Li2PbSn in F-43m, No. 216 was studied in SevenNet-0 (machine-learned potential) (remark: doubtful: the cell is unstable against strain in DFT), where its elastic constant C11 equals 23.15 GPa, its elastic constant C12 equals 34.86 GPa and its elastic constant C44 equals 6.33 GPa.

Within SevenNet-0 (machine-learned potential), HfMn2Sb2 in I4/mmm, No. 139 is found to have an elastic constant C11 of 75.31 GPa, an elastic constant C12 of 126.8 GPa, an elastic constant C13 of 65.55 GPa, an elastic constant C33 of 148.7 GPa and an elastic constant C44 of 14.35 GPa.